Simulation summary

Within DFT (r2SCAN), a (0001) slab of Au2Zr6Ti3N8 (space group P6_3/mmc) (slab: large) is found to have an adsorption energy of F by r2SCAN of 0.07 eV.

Within DFT (r2SCAN), a (01-14) slab of SrZr2CN2 (space group P-3m1) is found to have a surface energy of 1.1 J/m².

Ca3Mg5F16 (space group P2/c) was studied in r²SCAN+rVV10, where its density equals 3.21 g/cm³, its energy above competing phases equals 26 meV/atom and its cohesive energy equals 5.25 eV/atom.

Within DFT (r2SCAN), a (100) slab of KIn4 (space group I4/mmm) is found to have a work function of 3.5 eV.

MgGa2Te4 (space group I-4) was studied in hybrid DFT (HSE06), where its complexity factor of the holes in HSE06 equals 2.2, its hole mass in HSE06, in the lightest direction equals 0.65 mₑ, its hole mass in HSE06, in the heaviest direction equals 0.69 mₑ, its least vertical distance from the holes' band to the next, near its edge, in HSE06 equals 0.01 eV, its assured complexity factor of the holes in HSE06 equals 2.2 and its assured density-of-states mass of the holes in HSE06 equals 1.13 mₑ.

Cs2LiWAsSe3 (space group Cc) was studied in DFT (r2SCAN), where its net magnetic moment equals 0.0 μB per atom.

Within DFT (r2SCAN), TlAlTeO6 (space group P321) is found to have a formation energy of -1.6 eV per atom.

Within RPBE, a (010) slab of NiIrAs2Se2 (space group Pc) (slab: large) is found to have an adsorption energy of H by RPBE of -0.13 eV, an adsorption energy of S by RPBE of 0.53 eV and an adsorption energy of H less that of S by RPBE of -0.66 eV.

Within DFT (r2SCAN), Li14Zn12N13 (space group R3) is found to have a shear modulus of 90 GPa and a Young's modulus of 218 GPa.

Within HSE06+TS (on r²SCAN+U+rVV10's structures), CoHPO3·H2O (space group Ama2) (scheme: MBD-FI, parts: layers) is found to have an exfoliation energy in HSE06+TS of 17.6 meV/Å².

A (211) slab of Ba3NTe (space group Pm-3m) was studied in DFT (r2SCAN), where its surface energy equals 0.2 J/m².

Within DFT (r2SCAN), the (001) surface of Sc3CO2 (space group Immm) is found to have a surface energy of 1.4 J/m².